Calculated properties

We ran r2SCAN on NbVPd₁₀ [C2/m, No. 12] and found that its mean distance from the Nb site to its 12 nearest neighbours is 2.749 Å. When Ti₅Pb₄ [I4/mmm, No. 139] is calculated with PBEsol, the volume is 20.1 Å³ per atom.